DFT results

We ran r²SCAN+rVV10//rev-vdW-DF2 on MeC(NMe)2 adsorbed on the Co/Si-terminated CoSi(100) surface (1.56 nm² cell, Me-amd: N,N'-dimethylacetamidinate) (remark: not checked against measurements; the slab's lower magnetic state isn't used) and found that its E<sub>f</sub>/adsorbate (mean) at 0.6 per nm², gas references CH<sub>4</sub>, NH<sub>3</sub> and H<sub>2</sub> is 2.79 eV, its E<sub>f</sub>/adsorbate (mean) at 1.3 per nm², gas references CH<sub>4</sub>, NH<sub>3</sub> and H<sub>2</sub> is 2.82 eV, its E<sub>f</sub>/adsorbate (mean) at 1.9 per nm², gas references CH<sub>4</sub>, NH<sub>3</sub> and H<sub>2</sub> is 2.85 eV, its E<sub>f</sub>/adsorbate (mean) at 2.6 per nm², gas references CH<sub>4</sub>, NH<sub>3</sub> and H<sub>2</sub> is 2.87 eV, its E<sub>f</sub>/adsorbate (mean) at 3.2 per nm², gas references CH<sub>4</sub>, NH<sub>3</sub> and H<sub>2</sub> is 3.14 eV and its E<sub>f</sub>/adsorbate (mean) at 3.8 per nm², gas references CH<sub>4</sub>, NH<sub>3</sub> and H<sub>2</sub> is 3.28 eV.
We ran RPBE//rev-vdW-DF2 on atomic aluminum overlayer on the molybdenum (111) surface (lateral cell area: 1.2 nm²) (remark: not checked against measurements) and found that its mean energy of formation per adsorbate from Al(s) at 0.8 per nm² is -1.27 eV, its mean energy of formation per adsorbate from Al(s) at 5.8 per nm² is -1.22 eV, its mean energy of formation per adsorbate from Al(s) at 6.7 per nm² is -1.20 eV, its mean energy of formation per adsorbate from Al(s) at 8.3 per nm² is -1.11 eV, its mean energy of formation per adsorbate from Al(s) at 11.6 per nm² is -0.94 eV and its mean energy of formation per adsorbate from Al(s) at 14.1 per nm² is -0.86 eV.
We ran RPBE//rev-vdW-DF2 on N(CH<sub>3</sub>)<sub>2</sub> adlayer on the N/Ti-terminated TiN(100) surface (lateral cell area: 1.07 nm²) (remark: not checked against measurements) and found that its E<sub>f</sub>/adsorbate (mean) at 0.9 per nm², gas references CH<sub>4</sub>, NH<sub>3</sub> and H<sub>2</sub> is 2.24 eV, its E<sub>f</sub>/adsorbate (mean) at 1.9 per nm², gas references CH<sub>4</sub>, NH<sub>3</sub> and H<sub>2</sub> is 2.26 eV, its E<sub>f</sub>/adsorbate (mean) at 2.8 per nm², gas references CH<sub>4</sub>, NH<sub>3</sub> and H<sub>2</sub> is 2.29 eV, its E<sub>f</sub>/adsorbate (mean) at 3.7 per nm², gas references CH<sub>4</sub>, NH<sub>3</sub> and H<sub>2</sub> is 2.31 eV, its E<sub>f</sub>/adsorbate (mean) at 4.7 per nm², gas references CH<sub>4</sub>, NH<sub>3</sub> and H<sub>2</sub> is 2.54 eV and its E<sub>f</sub>/adsorbate (mean) at 5.6 per nm², gas references CH<sub>4</sub>, NH<sub>3</sub> and H<sub>2</sub> is 2.89 eV.
When an adsorbed layer of NH on Al-terminated Al<sub>3</sub>Ti(110) (lateral cell area: 1.4 nm²) is calculated with optB88-vdW//rev-vdW-DF2 (remark: not checked against measurements; the surface itself rearranges; at best metastable in rev-vdW-DF2; may be far too high, as forms that rebuild the surface were set aside), the average formation energy per adsorbate at a coverage of 15.0 nm⁻², relative to gas-phase NH<sub>3</sub> and H<sub>2</sub> is -0.87 eV.